Sr2Cu3AlGe4 (P-4m2)
functional: r2SCAN meta-GGA
field gradient Vzz (Sr): 2.76 ×10²¹ V/m²
field gradient's asymmetry (Sr): 0.40
quadrupole coupling size (Sr): 20.3 MHz
highest NQR line (Sr): 3.34 MHz
field gradient Vzz (Al): -1.10 ×10²¹ V/m²
field gradient's asymmetry (Al): 0.00

Y5Co2In2 (P-1)
functional: r2SCAN meta-GGA
net moment: 0.00 μB per atom